optB88-vdW//rev-vdW-DF2 predicts that the bond-breaking step H2O2* → OOH* + H* on oxygen-precovered molybdenum (110), 10.7 O nm⁻² (slab area 1.12 × 10⁻¹⁴ cm² per cell) (remark: the same calculation in rev-vdW-DF2 missed its lab check on clean surfaces' barriers; the layer has a lower arrangement that the search missed; only an estimate, as no saddle converged; the clean surface's value is doubtful) has an energy of the transition state less that on the clean surface, both relative to the gas of 0.84 eV.